compound & symmetry & system & experiment & method & remark & result \\
\hline
SrBa$_2$SeO$_6$ & Fm$\bar{3}$m, cubic & - & - & G0W0+BSE & - & lowest direct exciton binding energy 1.066 eV; index of refraction at 589 nm (excitons included) 1.954 \\
NaLi2BiI6 & R3 & - & - & HSE06+BSE & - & lowest direct exciton binding energy 0.539 eV; excitation energy of the lowest-lying bright excitonic state 3.001 eV; index of refraction at 589 nm (excitons included) 2.634 \\
w-BN & - & +1.2% uniaxial strain along [1-100] & unstrained BN (4-coordinated): refractive index = 2.117 (at 589 nm); unstrained BN (hexagonal, P63/mmc): exciton binding energy = 130 meV & HSE06+BSE & - & lowest direct exciton binding energy 0.521 eV; index of refraction at 589 nm (excitons included) 2.196 \\
fergusonite TaLuO$_4$ & C2/c, monoclinic & -2.4% biaxial strain in the (001) plane & - & HSE06+BSE & doubtful & lowest direct exciton binding energy 0.698 eV; excitation energy of the lowest-lying bright excitonic state 5.211 eV; index of refraction at 589 nm (excitons included) 2.204 \\
SrAuO2 & C2/m & - & - & HSE06+BSE & - & lowest direct exciton binding energy 1.109 eV \\
ferroelectric TaLiO$_3$ & R3c, rhombohedral & at 10 GPa & TaLiO3 (R3c) at ambient pressure: refractive index = 2.176 (single crystal, n0) & HSE06+BSE & - & lowest direct exciton binding energy 0.552 eV; excitation energy of the lowest-lying bright excitonic state 5.269 eV; index of refraction at 589 nm (excitons included) 2.291 \\
SnSc$_2$ZnN$_4$ & I$\bar{4}$, tetragonal & on the lattice of ZnAl2SnN4 & - & HSE06+BSE & - & lowest direct exciton binding energy 0.299 eV; index of refraction at 589 nm (excitons included) 2.552 \\
KNaCa2Cl2Br4 & Amm2 & - & - & HSE06+BSE & - & lowest direct exciton binding energy 0.711 eV; excitation energy of the lowest-lying bright excitonic state 4.949 eV; index of refraction at 589 nm (excitons included) 1.885 \\
cubic AlNaCs$_2$F$_6$ & Fm$\bar{3}$m, cubic & +2% biaxial strain in the (001) plane & - & HSE06+BSE & - & lowest direct exciton binding energy 1.358 eV; index of refraction at 589 nm (excitons included) 1.550 \\
NaH$_2$N & P$\bar{4}$2$_1$m, tetragonal & -0.5% biaxial strain in the (001) plane & - & HSE06+BSE & - & lowest direct exciton binding energy 0.876 eV; excitation energy of the lowest-lying bright excitonic state 3.196 eV; index of refraction at 589 nm (excitons included) 1.850 \\
3R-AlCuO$_2$ & - & +2% biaxial strain in the (10-10) plane & - & HSE06+BSE & doubtful: the reference from which the result counts may be unsound & lowest direct exciton binding energy 0.741 eV \\
VAlO$_4$ & F$\bar{4}$3m, cubic & - & - & G0W0+BSE & - & lowest direct exciton binding energy 2.853 eV; excitation energy of the lowest-lying bright excitonic state 4.732 eV; index of refraction at 589 nm (excitons included) 1.605 \\